First-principles data

Calculations on the aqueous conversion of [TaO(C6H4NO2)(OH)2(H2O)] (distorted octahedral, singlet, ligand bound by 1 carboxyl O and 1 ring N) to [Ta(C6H4NO2)(OH)4] (octahedral, singlet, ligand bound by 1 carboxyl O and 1 ring N) (balanced by liquid water; ligand, in any protonation state: picolinate) with ωB97M-V/SMD//B3LYP-D4 with no outer waters (remark: not checked against measurements) yield a ΔG°(25 °C) of -8.6 kJ/mol. Calculations on the reaction O-SiMe3* + OH → O-SiMe2(CH2)* + H2O (hydrogen abstraction by a radical; following O-H* + SiMe3(NMe2) → O-SiMe3* + HNMe2; the grafted Si is bonded to one O of the surface) on α-cristobalite SiO₂(101) with 4.9 Q3 silanols (single Si-OH) per nm² (in-plane supercell area 1.63 nm²) with r²SCAN+rVV10 yield a zero-point energy correction to the reaction energy from the separated reactants to the separated products of -0.01 eV. With HSE06-D3(BJ)//r²SCAN+rVV10, we obtain for the reaction Si3H8(g) + H* → SiH3* + Si2H6(g) (exchange with a surface group; the molecule's Si atom gives one of its own H atoms to the leaving group, and takes the surface's) at a surface Si atom that is rebonded to a step on stepped Si(001)-2x1:H surface, SB steps, rebonded edge structure (in-plane supercell area 4.73 nm²) (remark: not checked against measurements) an E_ads of the unreacted molecule (negative = bound) of -0.66 eV, a ΔE_rxn from the separated reactants to the separated products of -0.31 eV, a reaction energy from separated reactants to adsorbed products, before desorption of -0.78 eV and an energy needed to release the adsorbed product into the gas phase of 0.46 eV. Calculations on a silver vacancy in Ag (lowest-energy structure on the migration pathway) with r²SCAN (remark: the same calculation in PBEsol missed its lab check) yield a defect relaxation volume of -5.7 Å3. With r²SCAN+rVV10 on rescaled rev-vdW-DF2 geometries, we obtain for Sc_Si in NiSi(111) (Ni/Si-terminated, site depth 4.9 Å) (lattice constants ordered b < a < c) (remark: the same calculation in rev-vdW-DF2 missed its lab check on pure metals) a substitution energy of Sc for Si relative to bulk Sc and bulk Si of 0.09 eV. Calculations on the gas-phase reaction Ge(OMe)2 → GeH(OMe) + HCHO with ωB97M-V//PBE0-D3(BJ) (remark: not checked against measurements; the saddle lies below the separated products) yield an enthalpy of activation, ΔH‡, at T = 298 K for one step of 168.7 kJ/mol, an activation Gibbs energy ΔG‡ at 298 K and 1 bar for a single step of 169 kJ/mol, an activation Gibbs energy ΔG‡ at 500 K and 1 bar for a single step of 168 kJ/mol and an activation Gibbs energy ΔG‡ at 700 K and 1 bar for a single step of 168 kJ/mol. Calculations on the reaction BH3(g) → BH2* + H* (dissociative adsorption) at the two atoms of one dimer (bare Si and bare Si) on adsorbate-free Si₀.₇₅Ge₀.₂₅(001)-(2×1) (in-plane supercell area 2.41 nm²) with HSE06-D3(BJ)//r²SCAN+rVV10 (remark: not checked against measurements; one random arrangement of the alloy) yield an E_ads of the unreacted molecule (negative = bound) of -2.12 eV and a reaction energy ΔE, separated reactants → product of -2.03 eV. Calculations on a Ga atom (bonded to 5 O at 1.89 to 2.24 Å) in amorphous ternary oxide containing indium and gallium in a mole ratio of 3 to 1 (defect-free quenched configuration #2) with r²SCAN with semicore states (remark: such values missed their lab check; a learned potential made the glass) yield a quadrupole interaction constant C_Q of the ⁷¹Ga nucleus of -16.3 MHz. Calculations on vanadium on W's site in free-standing monolayer WSe2 (2H) under 2% biaxial tension with r²SCAN+rVV10 (remark: such values missed their lab check) yield a (0/-) charge transition level above the VBM of 0.55 eV, a (0/-) charge transition level below the CBM of 0.90 eV and a (0/-1) transition level referenced to vacuum of -4.88 eV. With r²SCAN+rVV10, we obtain for the reaction Zr-O + H2O → Zr-OH + H-O of one molecule with one Zr-O bond in non-crystalline ZrSiO₄ (scission of one typical 1.99 Å bond, first shell of attacked Zr: 8 O, of departing O: 1 Si + 1 Zr, O-centered angle involving this bond 160°) (remark: a learned potential made the glass; other bonds change too; rough, as the saddle's unstable mode wasn't resolved; the attacked bond doesn't fully break; a higher saddle may lie on the way) a zero-point energy correction to the transition-state energy relative to the free gas and the empty glass of 0.12 eV. With r²SCAN+rVV10, we obtain for the reaction OH(surface) + HCl(g) → Cl(surface) + H2O(g) on β-Si₃N₄(0001) with 6.0 OH and 6.0 NH per nm², after replacing 6.0 OH per nm² by Cl (1.50 nm² slab cell) (remark: not checked against measurements; the starting surface has a lower form) a mean energy change of the reaction on going from zero to this coverage of 0.26 eV and an average ΔE of reaction over the coverage range from 4.0 per nm² to the present coverage of 0.26 eV. With RPBE//rev-vdW-DF2, we obtain for Ti(CH3)Cp2 adsorbed on Si-terminated C49-TiSi2(021) (axes a < c < b) (remark: the same calculation in rev-vdW-DF2 missed its lab check; some starts fell apart, so it may be short-lived) an E_form (ref. Ti(s), CH₄(g), H₂(g)) of 12.50 eV. With r²SCAN+rVV10 on rescaled rev-vdW-DF2 geometries, we obtain for N in place of one Ta atom 3.3 Å below the N-terminated ε-TaN(10-11) surface (off-site relaxation of N) (remark: the same calculation in rev-vdW-DF2 missed its lab check on pure metals) a formation energy of substitutional N at the Ta site relative to NH₃(g) − 3/2 H₂(g) and Ta(s) of 6.27 eV. With r²SCAN, we obtain for a freestanding 0.61 nm thick membrane with (110) surface orientation, made of Al1 Ni1 (Pm-3m) (slab of 3 atomic layers, ordered H adlayer (8.6 atoms/nm²) on the top surface) a separation of atomic planes 1 and 2 from the top after relaxation of 2.006 Å and a separation of atomic planes 2 and 3 from the top after relaxation of 2.025 Å. Calculations on an extra Na atom in organosilicate glass (SiCOH) with CH2 as a quarter of its bridges (Fermi level at mid-gap) with r²SCAN (remark: not checked against measurements; the glass is a bond-switching model) yield an equilibrium charge state of 1 e. With r²SCAN+rVV10, we obtain for Si2H6 adsorbed on amorphous Si₂N₂O (1.7 NH₂/nm², 3.4 OH/nm², 3.4 NH/nm²) (in-plane cell area 1.18 nm²) (remark: not checked against measurements; one patch of a glass that a learned potential made; the slab has a lower form) an E_ads of the molecule (negative = bound) of -0.47 eV. With r²SCAN-D4//ωB97X-D3(BJ), we obtain for electron-impact dissociative attachment of CHF₂OCH₃ gas forming CH₃OCHF and F⁻ (parent molecule: difluoromethyl methyl ether) (remark: not checked against measurements) a thermodynamic threshold (T = 0 K) of 1.88 eV. Calculations on the reaction of WCl₅ with N₂H₄ to form W(NH₂NH)Cl₄ and HCl in the gas phase with ωB97M-V//ωB97X-D3(BJ) yield an Eckart transmission coefficient for the highest-energy transition state at 100 °C of 1, an Eckart transmission coefficient for the highest-energy transition state at 200 °C of 1, an Eckart transmission coefficient for the highest-energy transition state at 300 °C of 1 and an Eckart transmission coefficient for the highest-energy transition state at 400 °C of 1. Calculations on defect complex of an oxygen vacancy and an added hydrogen atom near the a-HfO₂/a-In₃GaZn₂O₈ heterointerface (5.1 Å into the a-HfO₂ from interface 1) with HISS (remark: one site in one model; the defect moves or rebonds away from this site; a lower structure may be missing; the passivant doesn't stay bonded at the defect; not checked against measurements) yield a defect passivation energy, H₂ molecule reference, mid-gap Fermi level of amorphous In₃GaZn₂O₈ (negative = energy released) of -1.50 eV. Calculations on the aqueous cleavage of the Si-F bond of Si(SiH3)3-F (a cluster model of silicon after a halogen's etch) by OH⁻ (6 further explicit waters, etchant at 1 mol/L, associative path) with ωB97M-V/SMD//B3LYP-D4 (remark: this method missed its lab check) yield a G(reactant complex) − G(separated reactants) at 25 °C of 20.4 kJ/mol, a Gibbs energy of the addition intermediate at 25 °C measured from the isolated reactants of -16.5 kJ/mol, a G(TS2) − G(separated reactants) for the Si–F bond-breaking step at 25 °C of -15.5 kJ/mol and a relative free energy of the product complex (PC) at 25 °C, with the sum of the isolated reactants set to zero of -32.0 kJ/mol. With HSE06 on r²SCAN geometries, we obtain for an O atom (bonded to 1 Ga and 3 Zn; 2.78 Å from the defect) at an O vacancy holding one H (charge +1; as H on metal; the missing O was bonded to 2 Ga and 1 Zn; nearest metals Ga at 1.8 Å, Zn at 2.3 Å, Ga at 2.3 Å, Zn at 3.1 Å and Ga at 3.1 Å) in amorphous phase of In-Ga-Zn-O with 1:3:6 cation stoichiometry (remark: such values missed their lab check; a learned potential made the glass) an oxygen-17 quadrupolar coupling C_Q of 2.29 MHz. With r²SCAN, we obtain for a Zn atom (bonded to 4 O; 3.63 Å from the defect) at interstitial H (charge -1; as a hydroxyl; nearest metals Zn at 2.5 Å, Zn at 2.5 Å, Zn at 2.5 Å, Zn at 2.6 Å and Zn at 3.1 Å) in amorphous phase of In-Ga-Zn-O with 1:1:4 cation stoichiometry (remark: such values missed their lab check; a learned potential made the glass; metals trap two of the electrons, and in HSE06 such forms are almost never as stable as charge +1) a C_Q(⁶⁷Zn) of -16.1 MHz and a quadrupolar asymmetry parameter ηQ of 0.87. With harmonic transition-state theory on r²SCAN+rVV10//rev-vdW-DF2, we obtain for the reaction CH2CH(CH)O* → CH2CH(C)O* + H* on Mo(111) (remark: the same calculation in rev-vdW-DF2 missed its lab check on barriers) a log10(k1/s⁻¹), forward step, T = 200 °C of 10.9, a log10(k1/s⁻¹), forward step, T = 300 °C of 11.3, a log10(k1/s⁻¹), forward step, T = 400 °C of 11.5 and a log₁₀(k_−1/s⁻¹), reverse step, per site with θ = 1 for each reacting adsorbate, T = 300 °C of 3.4. With a collision-limit estimate on r²SCAN-D4//PBE0-D3(BJ), we obtain for the gas-phase reaction ScCl2(OH) → ScCl2 + OH (remark: not checked against measurements) a log₁₀ of the upper-bound high-pressure-limit rate coefficient in s⁻¹ at 200 °C of -40.8, a log₁₀ of the upper-bound high-pressure-limit rate coefficient in s⁻¹ at 300 °C of -30.7 and a log₁₀ of the upper-bound high-pressure-limit rate coefficient in s⁻¹ at 400 °C of -23.6.